Compound & Space group & Case & Theory & Remark & Lowest optical-branch frequency at the BZ center (negative for an imaginary mode) [cm⁻¹] \\
\hline
HgAu₄Hf & #12 & - & MACE-MPA-0 (machine-learned potential) & doubtful: it relaxed to a cell whose proportions differ from the given one's by over 8% & 54.87 \\
Al₂Ga₂NSb₃ & #8 & - & PET-OMat-S (machine-learned potential) & - & -108.1 \\
Y₂S₂Te & #164 & - & PET-OMat-S (machine-learned potential) & - & 78.31 \\
C₄H₅BrN₂O & #2 & at 4 GPa & PET-MAD-S 1.6+D3(BJ) (machine-learned potential) & - & 54.84 \\